| compound | space group | theory | remark | top optical phonon [cm⁻¹] |
|---|---|---|---|---|
| trigonal Mo6O | P-31m, No. 162 | CHGNet 0.3.0 (machine-learned potential) | without LO-TO splitting | 441 |
| tetragonal In2AsSb | P-4m2, No. 115 | PET-OMAD-S (machine-learned potential) | without LO-TO splitting | 198 |